DFT results

Formula	Symmetry	Theory	Remark	Energy of mixing from ZnMg3SeTe3 and ZnMg3SeS3 in the Pmm2 structure [meV/atom]
ZnMg3SeTeS2	#25	DFT (LDA)	doubtful: it includes the strain energy of another functional's geometry	35.61